{"compound": "(100)-oriented BaSrSiO4 surface", "space_group": "Pnma, No. 62", "method": "r2SCAN meta-GGA", "ionization potential [eV]": 3.91}